Computed values

formula	space group	functional	result
C4H2CsN3O4	P21/c, #14	r²SCAN+rVV10	elastic constant (C46) 10.3 GPa
SrPF	Cmcm, #63	r2SCAN meta-GGA	elastic constant (C44) 34.6 GPa; elastic constant (C55) 32.2 GPa; elastic constant (C66) 41.4 GPa
Sr4AgSn3	Pmm2, #25	r2SCAN meta-GGA	elastic constant (C11) 49.1 GPa; elastic constant (C12) 20.9 GPa; elastic constant (C13) 26.8 GPa; elastic constant (C22) 60.1 GPa; elastic constant (C23) 17.6 GPa; elastic constant (C33) 56.6 GPa
AuVO4	Cc	r²SCAN+rVV10	elastic constant (C11) 200 GPa; elastic constant (C12) 14.2 GPa; elastic constant (C13) 24.3 GPa; elastic constant (C22) 28.3 GPa; elastic constant (C23) 18.9 GPa; elastic constant (C33) 24.8 GPa